First-principles data

formula  system  theory  remark  electron Drude effective mass [m_e]  ħω_p [eV]
heavily bismuth-doped ZnO (P63mc, 6.25% of the zinc replaced, 2.6×10²¹ dopant atoms/cm³)  neutral dopants on a regular lattice, r2SCAN cell of the dopant-free crystal, SOC off  HSE06 on r2SCAN geometries  this method missed its lab check; the mass is rough, as the band is strongly mixed  0.681  2.31
W-doped anatase TiO₂ (I41/amd) with 3.12% of the Ti sites substituted (9.1×10²⁰ cm⁻³)  neutral dopants on a regular lattice, r2SCAN cell of the dopant-free crystal, SOC off  TASK on r2SCAN geometries  the same calculation in HSE06 missed its lab check  1.14  1.49
Pmc2₁ MgZnO₂ with an Hf-for-Mg substitution level of 3.12% (6.6×10²⁰ cm⁻³)  atomically ordered alloy, neutral dopants on a regular lattice, r2SCAN cell of the dopant-free crystal, SOC off  TASK on r2SCAN geometries  the same calculation in HSE06 missed its lab check  0.509  1.89
GaSb (F-43m) with Se on 6.25% of the Sb sites (1.1×10²¹ cm⁻³)  periodic array of neutral dopants, at the undoped r2SCAN+rVV10 lattice, no spin-orbit coupling  r2SCAN  the same calculation in HSE06 missed its lab check; the mass is rough, as the band is strongly mixed; the sampled k-points may miss some valleys  0.221  2.62